Simulation summary

rev-vdW-DF2 gives a nanosheet of W2ReMoO8 (remark: doubtful: it includes the strain energy of another functional's geometry) an energy of mixing from WMoO4 and WReO4 as such sheets of -1.138 meV/atom.